Calculated properties

With DFT-r2SCAN, we obtain for CrPt in C2/m a shear modulus of 83 GPa and a Young's modulus of 216 GPa.